Compound, Symmetry, System, Functional, Result
PdNi, C2/m, "neutral antisite palladium on the nickel sublattice (Pd_Ni) (next to 7 Ni and 5 Pd), 24-atom cell, Ni-rich growth conditions", GGA-PBEsol, formation energy 0.00 eV
Bi2S3 (bismuth sulfide), R-3m, "free-standing 2D crystal, number of layers: 2", PET-OMat-S+D3(BJ) (machine-learned potential), cleavage energy 0.33 J/m²